Computed values

| Compound | Symmetry | Functional | Result |
|---|---|---|---|
| Sc3Pd2Zn9 | Immm | r2SCAN | unscreened plasma energy of free electrons 3.83 eV; least unscreened plasma energy over polarisations 3.22 eV; lowest plasmon 13.31 eV; plasmonic quality −ε1/ε2 at 633 nm 0.65; sunlight absorbed by an opaque piece 34 %; daylight through a 10 nm film 31 % |
| Mg4Rh2PtAu | R-3m | r2SCAN | formation energy -0.7 eV per atom |
| TaNb6Mo | Cmmm | r2SCAN | absorption of a small sphere in water (400 to 700 nm) 12 μm²/μm³; absorption of a small sphere in water (700 to 1350 nm) 4.6 μm²/μm³ |
| Ba₃AsP₂ | P6̄2m, hexagonal | r²SCAN+rVV10 | mean Bader basin volume (Ba) 30.5 Å³; mean Bader basin volume (As) 39.1 Å³; mean Bader basin volume (P) 36.8 Å³ |
| Fe3Pt13 | Amm2 | r2SCAN | shear modulus 69.9 GPa; Young's modulus 191 GPa; Poisson ratio 0.37; density 18.8 g/cm³; hydrostatic bulk modulus 245 GPa; universal anisotropy index 0.71 |
| RuYSi₂ | P2₁/m, monoclinic | r2SCAN | interband ε2 (3 eV) 14; interband ε2 (5 eV) 9.6 |
| C₄H₅N₃I₂ | P1̄, triclinic | r²SCAN+rVV10 | electron mass (at 17° from a) 0.50 m_e; electron mass (at 17° from the normal to the ac plane) 1.7 m_e; electron mass (normal to the ab plane) 38 m_e |
| Cs2GdYS4 | P-3m1 | r²SCAN+rVV10 | hole mass (in the ab plane) 1.0 m_e; hole mass (along c) 8.4 m_e |